Computed values

Formula	Space group	Case	Functional	Remark	Result
silicon(IV) oxide (SiO2)	#70	ε_biax = -0.5% in the (001) plane	BLYP	-	hole conductivity effective mass (directional harmonic mean) 2.442 mₑ; strain energy 0.271 meV per atom; half-trace of the in-plane stress tensor (compression negative) -0.611 GPa
wurtzite BP	P63mc	+1% biaxial strain in the (0001) plane	SCAN	-	hole conductivity effective mass (directional harmonic mean) 0.353 mₑ; strain energy 3.435 meV per atom; half-trace of the in-plane stress tensor (compression negative) 4.761 GPa
TiCs2Br3I3	#160	-	r²SCAN	-	hole conductivity effective mass (directional harmonic mean) 0.791 mₑ
hafnium(IV) sulfide (HfS2)	-	two-dimensional (2D) nanosheet	PBEsol	-	hole conductivity effective mass (directional harmonic mean) 0.239 mₑ
orthorhombic magnesium silicon nitride	#33	-	LDA	-	hole conductivity effective mass (directional harmonic mean) 1.387 mₑ
otavite (cadmium(II) carbonate)	-	ε_biax = +1.5% in the (10-10) plane	r²SCAN	-	hole conductivity effective mass (directional harmonic mean) 1.634 mₑ; strain energy 1.875 meV per atom; half-trace of the in-plane stress tensor (compression negative) 1.958 GPa
InScN2	#31	+2.4% uniaxial deformation along [001]	WC	-	hole conductivity effective mass (directional harmonic mean) 1.027 mₑ
NbLaSr2O6	#87	-	AM05	doubtful	hole conductivity effective mass (directional harmonic mean) 2.307 mₑ
Zr2HfO6	#5	-1.2% uniaxial deformation along [100]	PBEsol	doubtful	hole conductivity effective mass (directional harmonic mean) 2.417 mₑ
InAlSeTe	P3m1	-0.8% biaxial strain in the (0001) plane	GLLB-SC	-	hole conductivity effective mass (directional harmonic mean) 0.343 mₑ
GeBi3SbTe7	#156	at 2 GPa	LDA	doubtful: the gap is so narrow that the bands may be inverted	hole conductivity effective mass (directional harmonic mean) 0.038 mₑ
BiPb2ScO6	#225	cell parameters taken from ScPb2TaO6	LDA	-	hole conductivity effective mass (directional harmonic mean) 0.541 mₑ
HfZrO4	Pc	+2.4% uniaxial strain along [010], other dimensions held	SCAN	-	hole conductivity effective mass (directional harmonic mean) 2.086 mₑ
monoclinic caesium dihydrogen phosphate	#11	ε_biax = +0.75% in the (001) plane	PBE	doubtful	hole conductivity effective mass (directional harmonic mean) 5.633 mₑ
PtCs2C2	#164	+4.5% uniaxial deformation along [0001], cell otherwise fixed	PBE	doubtful	hole conductivity effective mass (directional harmonic mean) 0.563 mₑ
AlIn3Sc2N6	#6	+1% uniaxial deformation along [100]	PBEsol	doubtful	hole conductivity effective mass (directional harmonic mean) 0.756 mₑ
ZrSiC2	R3m	+0.8% uniaxial strain along [0001]	PBE	-	hole conductivity effective mass (directional harmonic mean) 0.769 mₑ; strain energy 0.816 meV per atom; uniaxial tensile stress (negative in compression) 2.439 GPa
KS	P63/mmc	-	BLYP	-	hole conductivity effective mass (directional harmonic mean) 1.308 mₑ
NbAlMg4O8	#82	+2.25% shear, axes [001] and [100]	PBE	doubtful	hole conductivity effective mass (directional harmonic mean) 2.977 mₑ
Zn2CdS3	#156	-2.4% uniaxial deformation along [1-100]	RPBE	-	hole conductivity effective mass (directional harmonic mean) 0.548 mₑ
YScN2	#123	-	LAK	-	hole conductivity effective mass (directional harmonic mean) 0.379 mₑ
strontium aluminum niobate (Sr2AlNbO6)	#123	ε_biax = -2% in the (100) plane	rSCAN	doubtful	hole conductivity effective mass (directional harmonic mean) 1.264 mₑ
lanthanum iron oxide (LaFeO3)	#160	-	PBE	doubtful	hole conductivity effective mass (directional harmonic mean) 0.820 mₑ
GaIn3Se4	#156	-	PBEsol+D3(BJ)	doubtful: the gap is so narrow that the bands may be inverted	hole conductivity effective mass (directional harmonic mean) 0.094 mₑ